Calculated properties

compound; space group; system; functional; remark; energy relative to its best terrace site [eV]
Cu; Fm-3m, No. 225; adsorbed atomic I on the (111) surface, I in a mid-terrace fcc site on unreconstructed vicinal (332), coordinated to 3 terrace Cu, close-packed B-type steps (triangular microfacet), terrace width 11.7 Å, one I per 7.6 Å of step; RPBE on rescaled PBEsol geometries; not checked against measurements; 0.01
Co; Fm-3m; adsorbed atomic Cl on the (111) surface, unreconstructed, with the B step (close-packed, with a triangular microfacet), on the vicinal (332) surface with terraces 11.3 Å wide, one Cl per 7.3 Å of step, with Cl in the terrace's middle, in an fcc hollow, bonded to 3 Co of the terrace; RPBE on rescaled PBEsol geometries; not checked against measurements; 0.01